| formula | symmetry | system | experiment | functional | remark | result |
|---|---|---|---|---|---|---|
| SnSiSb2 | R3m | - | - | LDA | doubtful: differences from other cells or methods may come from unequal k-meshes, smearings or other settings; without LO-TO splitting | highest zone-center phonon 385 cm⁻¹ |
| CuPt-ordered In0.5Ga0.5Sb | - | ε_biax = -0.8% in the (0001) plane | - | PBE | without LO-TO splitting | highest zone-center phonon 201 cm⁻¹ |
| beta-cobalt | - | - | saturation moment per atom = 1.7 μB (fcc, bulk phase value) | WC | - | magnetic moment 1.6 μB per atom |
| MnPtGeSi | P2_1 | - | - | PBEsol | - | magnetic moment 0.3 μB per atom |
| AlGa2N3 | P3m1 | - | - | PBE | - | volume 11 Å³ per atom |
| Ta2CrC3 | Immm | ε_biax = +1% in the (001) plane | - | MACE-MPA-0 (machine-learned potential) | - | volume 10 Å³ per atom |
| Fe4PbSi3 | R3 | - | - | PET-OMat-S (machine-learned potential) | - | formation energy 0.0 eV per atom |
| antifluorite sodium sulfide | Fm-3m | ε_biax = +1% in the (001) plane | - | PBE0@PBE | - | calculated band gap 4.0 eV |
| lithium manganese(III) oxide | P-1 | ε_biax = -4.5% in the (001) plane | unstrained LiMnO2 (orthorhombic, Pmmn): density = 4.2 g/cm³ | PBE | - | lattice constant a 2.673 Å; lattice constant b 2.964 Å; lattice constant c 5.167 Å; density 4.417 g/cm³; mean distance to the nearest neighbour 1.936 Å; shortest distance from Li to its first shell of neighbours 2.050 Å |
| Sr5Fe2IrO10 | I4/mmm | - | - | PBE+U | - | largest spin moment on one atom 4.090 μB |
| ZrTeO4F2 | Pmmm | - | - | PET-OMAD-S (machine-learned potential) | - | bulk modulus 114 GPa |
| Mo6PtAl | Pm-3 | ε_[001] = -2%, uniaxial | - | EAM (force field) | - | volume 16 Å³ per atom |